Simulation summary

| Compound | Symmetry | System | Theory | Remark | Result |
|---|---|---|---|---|---|
| rhombohedral TaTiNbW<sub>4</sub>Cr | R-3m | R-3m atomic arrangement with 0% mixed pairs | r²SCAN | - | formation enthalpy 0.06 eV per atom |
| Ruddlesden-Popper Ba2ZrO4 | I4/mmm | - | LDA | doubtful | effective mass of electrons 0.49 m_e |
| RbKZnTe | F-43m | - | r²SCAN | - | elastic stiffness constant C<sub>44</sub> 11.05 GPa; isotropic Poisson ratio (VRH) 0.258; longitudinal wave velocity of the polycrystalline aggregate 2.742 km s⁻¹; transverse wave speed c<sub>T</sub> in a polycrystalline solid 1.566 km s⁻¹; Debye characteristic temperature from elastic data 154.9 K |
| C7H10O5 | P21 | - | LDA | doubtful | m<sub>h</sub>* (harmonic average over directions) 6.589 m_e |